| Crystal | Symmetry | Method | Result |
|---|---|---|---|
| Ni2O4Zn | I41/a, no. 88 | DFT (r2SCAN) | formation enthalpy -1.28 eV/atom |
| BiGa7Se20(20-1) slab | Cm, no. 8 | r²SCAN+rVV10 | surface energy per unit area 0.14 J/m^2 |